Computed values

BaCu2O2 (I41/amd) was studied in DFT-HSE06, where its theoretical VBM–CBM gap equals 2.60 eV. Within DFT-HSE06, layered perovskite K₂MgF₄ is found to have a theoretical VBM–CBM gap of 8.76 eV. Within DFT-r2SCAN, platinum antimonide (Pt₃Sb₂) (Ibam) is found to have a theoretical VBM–CBM gap of 0.00 eV. VRu3B8 (Pmm2) was studied in DFT-r2SCAN, where its theoretical VBM–CBM gap equals 0.00 eV. intermetallic NbMo₃Re₄ (Im-3m) was studied in DFT-r2SCAN, where its theoretical VBM–CBM gap equals 0.00 eV. Within r2SCAN+rVV10, AlSiCN (P3m1) is found to have a theoretical VBM–CBM gap of 3.83 eV. intermetallic Na₄In₂PbSn (Pmmm) was studied in r2SCAN+rVV10, where its theoretical VBM–CBM gap equals 0.00 eV. Within DFT-HSE06, lead zinc telluride (PbZnTe₂) (R3m) is found to have a theoretical VBM–CBM gap of 1.15 eV.